Computed values

- hexagonal InN [#186], Frank-Shockley partial with b = 1/6⟨20-23⟩, b = 1/6⟨2-203⟩, line direction ⟨11-20⟩, stacking fault on (0001), lowest-energy core structure found, dislocation dipole array with core separation 15 Å: r²SCAN (remark: not checked against measurements; the cell has little or no gap, so it may not be converged) shortest In-N bond length at the N core 2.09 Å, largest In–N bond distance at the N core 2.26 Å, length of the N-N bond at the N dislocation core 1.52 Å